Relaxed structures from a DFT study of a kink in the A step (close-packed, with a square microfacet) on the (111) surface of Co (Fm-3m); unreconstructed, from the vicinal (659) surface with kinks 8.6 Å apart and terraces 8.1 Å wide

They can include metastable forms, forms that only their symmetry keeps from distorting, and reference structures, such as a clean host or a free molecule. Many lattices were held, and may come from another functional.

A slab (83 Co atoms, net moment 137.2 μB), relaxed in PBEsol:
83
Lattice="8.8272 0 0 0.679 8.0914 0 0 0 23.9" pbc="T T F"
Co 2.371 0.972 6.124
Co 8.841 1.519 6.258
Co 6.446 2.075 6.393
Co 4.069 2.618 6.508
Co 1.696 3.193 6.648
Co 8.15 3.754 6.788
Co 5.778 4.326 6.93
Co 3.393 4.889 7.049
Co 1.017 5.466 7.194
Co 7.466 6.03 7.342
Co 5.088 6.597 7.467
Co 2.713 7.171 7.562
Co 9.166 7.745 7.683
Co 6.113 0.216 7.836
Co 3.757 0.782 7.988
Co 1.361 1.365 8.182
Co 7.808 1.937 8.323
Co 5.431 2.505 8.467
Co 3.058 3.074 8.604
Co 0.678 3.648 8.754
Co 7.131 4.216 8.893
Co 4.75 4.785 9.023
Co 2.37 5.348 9.168
Co 8.818 5.923 9.317
Co 6.436 6.488 9.463
Co 4.064 7.063 9.599
Co 1.692 7.631 9.743
Co 7.468 0.105 9.888
Co 5.102 0.675 10.056
Co 2.729 1.243 10.213
Co 0.343 1.822 10.374
Co 6.795 2.394 10.52
Co 4.423 2.957 10.661
Co 2.044 3.535 10.802
Co 8.489 4.109 10.949
Co 6.108 4.679 11.086
Co 3.737 5.25 11.223
Co 1.359 5.82 11.366
Co 7.804 6.388 11.512
Co 5.423 6.959 11.658
Co 3.049 7.525 11.807
Co 0 0 11.95
Co 6.457 0.566 12.093
Co 4.083 1.133 12.242
Co 1.702 1.703 12.388
Co 8.147 2.271 12.534
Co 5.769 2.842 12.677
Co 3.398 3.412 12.814
Co 1.017 3.982 12.951
Co 7.463 4.557 13.098
Co 5.083 5.135 13.239
Co 2.711 5.697 13.38
Co 9.163 6.269 13.526
Co 6.777 6.848 13.687
Co 4.404 7.417 13.844
Co 2.038 7.986 14.012
Co 7.814 0.461 14.157
Co 5.442 1.028 14.301
Co 3.07 1.604 14.437
Co 0.688 2.169 14.583
Co 7.137 2.743 14.732
Co 4.756 3.307 14.877
Co 2.375 3.876 15.007
Co 8.828 4.443 15.146
Co 6.448 5.017 15.296
Co 4.075 5.586 15.433
Co 1.698 6.155 15.577
Co 8.145 6.726 15.718
Co 5.749 7.309 15.912
Co 3.393 7.876 16.064
Co 0.341 0.346 16.217
Co 6.793 0.921 16.338
Co 4.418 1.494 16.433
Co 2.04 2.061 16.558
Co 8.489 2.625 16.706
Co 6.113 3.202 16.851
Co 3.728 3.765 16.97
Co 1.356 4.338 17.112
Co 7.81 4.898 17.252
Co 5.437 5.473 17.392
Co 3.06 6.017 17.507
Co 0.665 6.573 17.642
Co 7.135 7.12 17.776

A slab (63 Co atoms, net moment 104.8 μB), relaxed in PBEsol:
63
Lattice="8.8272 0 0 0.679 8.0914 0 0 0 21" pbc="T T F"
Co 5.075 6.668 6.13
Co 2.726 7.216 6.259
Co 9.157 7.785 6.383
Co 6.095 0.221 6.509
Co 3.728 0.803 6.654
Co 1.359 1.365 6.793
Co 7.811 1.932 6.937
Co 5.434 2.498 7.062
Co 3.056 3.073 7.206
Co 0.675 3.636 7.348
Co 7.127 4.208 7.477
Co 4.752 4.774 7.571
Co 2.382 5.347 7.687
Co 8.836 5.918 7.829
Co 6.47 6.479 7.994
Co 4.075 7.061 8.19
Co 1.7 7.639 8.321
Co 7.472 0.106 8.467
Co 5.098 0.684 8.605
Co 2.714 1.254 8.763
Co 0.339 1.823 8.905
Co 6.794 2.394 9.039
Co 4.412 2.948 9.184
Co 2.034 3.524 9.325
Co 8.477 4.091 9.469
Co 6.099 4.661 9.604
Co 3.728 5.227 9.742
Co 1.352 5.796 9.874
Co 7.817 6.365 10.04
Co 5.441 6.943 10.194
Co 3.052 7.52 10.36
Co 0 0 10.5
Co 6.455 0.571 10.64
Co 4.065 1.148 10.806
Co 1.689 1.726 10.96
Co 8.154 2.295 11.126
Co 5.778 2.864 11.258
Co 3.407 3.431 11.396
Co 1.029 4.001 11.531
Co 7.472 4.567 11.675
Co 5.094 5.143 11.816
Co 2.712 5.697 11.961
Co 9.167 6.269 12.095
Co 6.793 6.837 12.237
Co 4.408 7.407 12.395
Co 2.034 7.985 12.533
Co 7.806 0.453 12.679
Co 5.431 1.03 12.81
Co 3.036 1.612 13.006
Co 0.67 2.174 13.171
Co 7.124 2.744 13.313
Co 4.754 3.317 13.429
Co 2.379 3.883 13.523
Co 8.831 4.455 13.652
Co 6.45 5.018 13.794
Co 4.072 5.594 13.938
Co 1.695 6.16 14.063
Co 8.147 6.726 14.207
Co 5.778 7.288 14.346
Co 3.411 7.871 14.491
Co 0.35 0.307 14.617
Co 6.78 0.876 14.741
Co 4.431 1.423 14.87
